First-principles data

Q: What does r²SCAN+rVV10 give for the (001) face of tetragonal Ba<sub>4</sub>Hf<sub>3</sub>S<sub>10</sub> (I4/mmm, tetragonal) (terminated by S over Ba)?
A: The outer atoms move out from slab middle (S) is 0.01 Å.

Q: What does r2SCAN meta-GGA give for the (101) face of tetragonal U<sub>3</sub>Si<sub>2</sub>C<sub>2</sub> (I4/mmm, tetragonal) (terminated by half a layer of U over U and C)?
A: The outer atoms move out from slab middle (U) is -0.36 Å.